When a 2D form of triclinic InClBr₂ (No. 1) (1 layer) is calculated with rVV10, the ionization energy is 7.49 eV.
When a (110) film of Pt3Ag7 (about 9 Å thick ({111} on the underlying cubic axes), with Au for the outermost Ag) is calculated with PBEsol, the mean distance to the nearest neighbour is 2.772 Å, the height between the outermost atoms is 7.085 Å and the distance from a replaced site to the nearest atom of the rest of the film is 2.742 Å.
We ran HSE06 on a (112̄0) slab of TiVC₂ (about 7 Å thick (on the ordered crystal's own axes)) and found that its net moment is 0.18 μB/atom.
When orthorhombic Cs₂CoSiO₄ (No. 36) is calculated with HISS, the computed widest gap near the Fermi level is 5.370 eV, the computed gap between filled and empty levels is 5.370 eV and the largest spin moment on one atom is 2.595 μB.
When a Ba dopant on a Ca site (site 3 of 5) in tetragonal SrCa₁₁ (No. 123) (1 in 22) is calculated with mBEEF (remark: doubtful: it includes the strain energy of another functional's geometry), the substitution energy is 0.22 eV.
When the (110) facet of tetragonal Ti₃WNi₂ (No. 123) (4.4 Å film) is calculated with EAM (force field), the surface energy is 1.72 J/m2.
When a Re dopant on a Pt site (next to 3 Pt and 3 Te) in mitrofanovite Pt₃Te₄ (1 in 12) is calculated with r²SCAN, the lattice constant a is 4.014 Å, the lattice constant c is 37.25 Å, the mean distance from the doped site to its 6 nearest neighbours is 2.675 Å and the change in volume per atom is 1.052 %.
We ran HISS on the (001) facet of tetragonal Ag₄TeO₅ (No. 87) (3.9 Å film) and found that its computed band gap is 2.37 eV.